Formula & Symmetry & Case & Method & Remark & Surface energy per unit area [J m-2] \\
\hline
SnSe$_2$(111) & Pa$\bar{3}$ & - & r2SCAN & - & 0.14 \\
Cd$_2$CaSb$_2$(10$\bar{1}$3) & P$\bar{3}$m1 & - & r2SCAN & - & 0.51 \\
CdHgPCl(100) & Pna2$_1$ & - & r2SCAN+rVV10 & - & 0.35 \\
Ba$_2$N(01$\bar{1}$8) & R$\bar{3}$m & - & r2SCAN+rVV10 & perhaps lowered by a distortion & 0.46 \\
ZnBeSi$_2$P$_4$(211) & I$\bar{4}$ & - & r2SCAN & - & 1.15 \\
Li4MgHg3 & Immm & (114) surface & r2SCAN & - & 0.64 \\
MnCu8 & I4/mmm & (100) surface & r2SCAN & - & 1.76 \\
Zn$_3$Zr$_3$N(110) & Fd$\bar{3}$m & - & r2SCAN & - & 1.93 \\
ordered MgTe$_{0.25}$Se$_{0.75}$(11$\bar{2}$0) & R3m & - & r2SCAN & - & 0.46 \\
ZnHf$_2$N(150) & Cmcm & - & r2SCAN & - & 1.75 \\
tolovkite (IrSbS) & P213 & (211) surface & r2SCAN+rVV10 & may be polar & 1.83 \\
Zn$_9$Cu$_7$(321) & Pm$\bar{3}$m & - & LDA & - & 1.56 \\
GaMgF$_5$(11$\bar{4}$) & P$\bar{1}$ & - & r2SCAN & perhaps lowered by a distortion & 0.47 \\
AlMn$_3$V$_2$(11$\bar{2}$0) & P$\bar{3}$m1 & - & r2SCAN & - & 2.08 \\
Ga$_3$AsTeSe$_2$(010) & Cm & - & r2SCAN+rVV10 & - & 0.55 \\
Mn5Co6Ga & P-3m1 & (10-10) surface & r2SCAN & - & 2.47 \\